DFT results

Within r²SCAN, TaB2 (#141) is found to have an average phonon frequency of the Ta atoms of 149 1/cm and an average phonon frequency of the B atoms of 607 1/cm.
Within r²SCAN+U, Li2FeBr4 (#65) is found to have a distance to the convex hull of 2 meV per atom and a density of 3.94 g cm⁻³.
Within r²SCAN, CsTaB2O6 (#31) is found to have a Froehlich coupling parameter of the electron polaron of 3.25, an e⁻ polaron binding energy of 221 meV, a polaron mass for electrons of 1.6 m0 and an average LO phonon energy of 65 meV.
Within r²SCAN+rVV10, AgAuIn2S4 (I-42m) (remark: has imaginary modes; without LO-TO splitting) is found to have an ω_max(Γ) of 324 1/cm.
Within r²SCAN + SOC, holes in Ga2Se2S (#9) is found to have a thermopower S with 1e+18 carriers/cm³ at 300 K of 593 uV/K, a thermopower S with 1e+19 carriers/cm³ at 300 K of 396 uV/K, a thermopower S with 1e+20 carriers/cm³ at 300 K of 204 uV/K and a thermopower S with 1e+21 carriers/cm³ at 300 K of 70 uV/K.
Within r²SCAN, Ti2Ru3Sb2 (R3m) (at 600 K) is found to have a lattice heat conductivity of 5.6 W/mK, an isotopically pure lattice thermal conductivity of 5.7 W/mK, a lattice thermal conductivity of a polycrystal with 100 nm grains of 4.1 W/mK, a thermal diffusivity due to phonons of 2.3 mm²/s, an isochoric heat capacity Cv of 2.42 MJ/(m³ K) and a heat-capacity-weighted anharmonic phonon linewidth as a percentage of frequency of 0.86.
ZnPo (#216) (300 K) was studied in r²SCAN+rVV10, where its lattice heat conductivity equals 11 W/mK, its isotopically pure lattice thermal conductivity equals 11 W/mK, its lattice thermal conductivity of a polycrystal with 100 nm grains equals 4.1 W/mK, its thermal diffusivity due to phonons equals 8.3 mm²/s, its isochoric heat capacity Cv equals 1.30 MJ/(m³ K) and its heat-capacity-weighted anharmonic phonon linewidth as a percentage of frequency equals 0.96.
Conduction electrons in CaIr2P2 (#154) was studied in HSE06 + SOC, where its thermopower S with 1e+18 carriers/cm³ at 900 K equals -86 uV/K, its thermopower S with 1e+19 carriers/cm³ at 900 K equals -205 uV/K, its thermopower S with 1e+20 carriers/cm³ at 900 K equals -330 uV/K and its thermopower S with 1e+21 carriers/cm³ at 900 K equals -157 uV/K.
Within r²SCAN+U, Ba2Ni(BO3)2 (#12) (300 K) is found to have a lattice thermal conductivity along the a axis of 3.3 W/mK, a lattice contribution to the b-axis thermal conductivity of 3.2 W/mK and a phonon thermal conductivity parallel to c of 2.2 W/mK.
Ac2(CN2)S2 (C2/m) (at 300 K) was studied in r²SCAN, where its 50% thermal conductivity accumulation frequency at 100 nm grain size equals 60 1/cm and its 90% thermal conductivity accumulation frequency at 100 nm grain size equals 121 1/cm.
Within r²SCAN, Chevrel-phase LaMo6S8 is found to have a formation energy from the elements of -1.1 eV atom⁻¹.
Ba3Al2Sn2 (Immm) was studied in r²SCAN, where its pressure derivative of the highest mode frequency equals 10.7 cm-1/GPa, its mode Grüneisen parameter γ(ω_max) equals 0.96, its minimum mode Grüneisen parameter γ_min (ω ≥ 50 cm-1) equals 0.81 and its K equals 33 GPa.
Within r²SCAN, SrMg3TiN4 (#8) (remark: signs depend on the cell's orientation) is found to have a piezoelectric modulus e11 of 0.11 C/m², a piezoelectric modulus e12 of 0.00 C/m², a piezoelectric modulus e13 of 0.39 C/m², a piezoelectric modulus e15 of -0.04 C/m², a piezoelectric modulus e24 of -0.11 C/m² and a piezoelectric modulus e26 of 0.15 C/m².
Electrons in BaPd2P2 (P4/mmm) was studied in r²SCAN + SOC (remark: The undoped crystal's own electrons and holes change the coefficient by 10 μV/K or more up to 10²¹ per cm³ at 300 K, up to 10²¹ at 600 K and up to 10²¹ at 900 K, and the second set's often at heavier doping and lower temperature too. Those values hang on the overlap, and on giving electrons and holes the same relaxation time. r2SCAN can close a real gap), where its maximum power factor per unit relaxation time (PF/τ) at 300 K equals 0.054 ×10¹⁰ W/(m K² s), its maximum power factor per unit relaxation time (PF/τ) at 600 K equals 0.66 ×10¹⁰ W/(m K² s) and its maximum power factor per unit relaxation time (PF/τ) at 900 K equals 2.0 ×10¹⁰ W/(m K² s).
Within r²SCAN+rVV10, AgCu2TaSe4 (#111) is found to have an rms thermal displacement of Se atoms parallel to c at 298 K of 0.118 Å and a root-mean-square displacement of selenium perpendicular to the c axis at 298 K of 0.111 Å.
Within r²SCAN, CoPSe (#61) is found to have a volume per atom of 15 Å^3/atom.
K2NaGaAs2 (#72) was studied in r²SCAN+rVV10, where its r.m.s. amplitude of vibration of gallium parallel to the a axis at 298 K equals 0.109 Å, its r.m.s. amplitude of vibration of gallium parallel to the b axis at 298 K equals 0.112 Å, its rms thermal displacement of Ga atoms parallel to c at 298 K equals 0.100 Å, its r.m.s. amplitude of vibration of arsenic parallel to the a axis at 298 K equals 0.112 Å, its r.m.s. amplitude of vibration of arsenic parallel to the b axis at 298 K equals 0.119 Å and its rms thermal displacement of As atoms parallel to c at 298 K equals 0.103 Å.
Within r²SCAN, BaAlF6 (#166) is found to have an rms thermal displacement of Ba atoms parallel to c at 298 K of 0.102 Å, a root-mean-square displacement of barium perpendicular to the c axis at 298 K of 0.116 Å, an rms thermal displacement of Al atoms parallel to c at 298 K of 0.091 Å, a root-mean-square displacement of aluminum perpendicular to the c axis at 298 K of 0.107 Å, an rms thermal displacement of F atoms parallel to c at 298 K of 0.130 Å and a root-mean-square displacement of fluorine perpendicular to the c axis at 298 K of 0.150 Å.
Within r²SCAN+U, Y2MnPdO6 (P21/c) is found to have a r.m.s. amplitude of vibration of palladium parallel to the a axis at 298 K of 0.063 Å, a r.m.s. amplitude of vibration of palladium parallel to the b axis at 298 K of 0.059 Å, an rms thermal displacement of Pd atoms parallel to c at 298 K of 0.062 Å, a r.m.s. amplitude of vibration of oxygen parallel to the a axis at 298 K of 0.080 Å, a r.m.s. amplitude of vibration of oxygen parallel to the b axis at 298 K of 0.077 Å and an rms thermal displacement of O atoms parallel to c at 298 K of 0.084 Å.
Nd2O3 (#206) was studied in r²SCAN, where its average phonon frequency of the Nd atoms equals 146 1/cm and its average phonon frequency of the O atoms equals 373 1/cm.
BaZn2As2 (Fddd) (at 300 K) was studied in r²SCAN+rVV10, where its 50% thermal conductivity accumulation frequency at 100 nm grain size equals 44 1/cm and its 90% thermal conductivity accumulation frequency at 100 nm grain size equals 114 1/cm.
Ba4Mn3HfO12 (#166) (300 K) was studied in r²SCAN+U, where its lattice thermal conductivity along the a axis within a single 100 nm grain equals 3.5 W/mK, its grain-interior phonon thermal conductivity parallel to b at 100 nm grain size equals 3.5 W/mK and its intragrain lattice thermal conductivity along c for a grain size of 100 nm equals 4.0 W/mK.
Within r²SCAN, Ti5Si3C (#193) is found to have a bulk resistivity at room temperature of 61 μΩ-cm.
Within r²SCAN+U, Ba3Fe2TiO9 (#186) is found to have an rms thermal displacement of Ba atoms parallel to c at 298 K of 0.079 Å, a root-mean-square displacement of barium perpendicular to the c axis at 298 K of 0.073 Å, an rms thermal displacement of Fe atoms parallel to c at 298 K of 0.062 Å, a root-mean-square displacement of iron perpendicular to the c axis at 298 K of 0.064 Å, an rms thermal displacement of Ti atoms parallel to c at 298 K of 0.059 Å and a root-mean-square displacement of titanium perpendicular to the c axis at 298 K of 0.062 Å.
Within r²SCAN, Zn2Si2As3P (#5) is found to have a wavenumber of the highest-lying longitudinal polar phonon of 470 1/cm.
Within r²SCAN+rVV10, Ba2YAg5Se6 (#12) (300 K) is found to have a median mean free path of heat carriers of 8.0 nm, a κ-weighted median phonon speed of 1.5 km s⁻¹ and a κ-weighted median phonon relaxation time of 4.8 ps.
FeCl3 (#149) (600 K) was studied in r²SCAN+U+rVV10, where its phonon frequency below which 50% of the heat is carried equals 45 1/cm and its phonon frequency below which 90% of the heat is carried equals 108 1/cm.
Within HSE06 + SOC, holes in Cu2SiS3 (#44) is found to have a maximum power factor per unit relaxation time (PF/τ) at 300 K of 12 ×10¹⁰ W/(m K² s), a maximum power factor per unit relaxation time (PF/τ) at 600 K of 22 ×10¹⁰ W/(m K² s) and a maximum power factor per unit relaxation time (PF/τ) at 900 K of 31 ×10¹⁰ W/(m K² s).
Electrons in BeGeAs2 (I-42d) was studied in r²SCAN + SOC (remark: The undoped crystal's own electrons and holes change the coefficient by 10 μV/K or more up to 10¹⁸ per cm³ at 900 K, and the second set's often at heavier doping and lower temperature too. Those values hang on the gap, and on giving electrons and holes the same relaxation time. r2SCAN usually makes a gap too narrow. HSE06 gives these bands a gap of 1.19 eV), where its thermopower S with 1e+18 carriers/cm³ at 300 K equals -417 uV/K, its thermopower S with 1e+19 carriers/cm³ at 300 K equals -227 uV/K, its thermopower S with 1e+20 carriers/cm³ at 300 K equals -85 uV/K and its thermopower S with 1e+21 carriers/cm³ at 300 K equals -45 uV/K.
Within r²SCAN, Sr2Cu2ZrSe5 (#12) (300 K) is found to have a 3rd-order/2nd-order force ratio in percent for thermal displacements with classical statistics of 23, a four-phonon scattering as a percentage of all scattering of heat-carrying phonons of 16 and a coherence contribution to lattice thermal conductivity in percent of 19.
Within r²SCAN and HSE06, Ba2La2Cu2Ti2O11 (P4/mmm) is found to have an optical permittivity ε_opt of 5.00, a refractive index of 2.24, an optical birefringence of 0.120, a below-gap reflectance of 0.146, an electronic polarizability volume of 33.4 Å³ per formula unit and a wavenumber of the highest-lying longitudinal polar phonon of 760 1/cm.
Cu4In3AlSe8 (#1) was studied in HSE06 + SOC, where its electrical conductivity per relaxation time σ/τ of the undoped material at 600 K equals 0.00022 ×10¹⁸ per Ω m s and its electrical conductivity per relaxation time σ/τ of the undoped material at 900 K equals 0.011 ×10¹⁸ per Ω m s.